Q: What does r2SCAN with HSE06 band edges give for a Sn_As center in Al8SbAs7 (F-43m, cubic) (ordered alloy, 24g, Al×4 at 2.47 Å on average) (remark: a further charge may be stable; this method missed its lab check)?
A: The highest stable charge is 0.00 e and the lowest stable charge is -1 e.